DFT results

We ran DD-PBE0 on HSE06 geometries on the Zn$_\text{Si}$-C$_\text{i}$ complex in diamond cubic silicon (charge -1, spin 1/2, about C2v symmetry, nucleus: Si with 4 Si at 2.34 to 2.36 Å, 5.2 Å from the atom with the most spin, mean of 4 alike) (remark: a lower, rearranged state exists; the isotropic part lacks core polarization) and found that its Fermi-contact hyperfine coupling a for silicon-29 is -17.2 MHz and its ²⁹Si anisotropic HFCC A$_{aniso}$ (A∥ = A$_{iso}$ + 2A_aniso) is -1.31 MHz.